{"compound": "B1 ZrN", "method": "DFT-PBEsol", "N(E) within ~0.2 eV of EF [states/eV per atom]": 0.323, "mean Fermi speed [10⁵ m/s]": 10.44}
{"compound": "NaLaZr2O6", "space_group": "Pmma", "system": "+2.4% biaxial strain in the (010) plane", "method": "DFT-PBE", "conduction-band effective mass [m_e]": 0.79}
{"compound": "Y₂La₂Si₃", "space_group": "#187", "method": "DFT-PBE", "cell volume per atom [Å^3/atom]": 31.5}
{"compound": "S", "space_group": "#152", "system": "at 1.5 GPa", "method": "PBE+D4", "lowest Γ-point phonon frequency excluding acoustic modes (imaginary reported as negative) [1/cm]": 166.0}